Computed values

crystal	space group	system	method	remark	E(ε) − E(0) [meV per atom]
ordered W0.5Mo0.5N	P3m1, trigonal	(0001) in-plane biaxial strain of +3%	r2SCAN meta-GGA	doubtful	39.21